PET-MAD-S 1.6+D3(BJ) (machine-learned potential) run on GeSc2Se2Te2 (space group Imm2), -1% (001) biaxial strain finished: volume = 25.8 Å³ per atom
SevenNet-l3i5 (machine-learned potential) run on AlN3Sc2 (space group R3) finished: volume = 12.7 Å³ per atom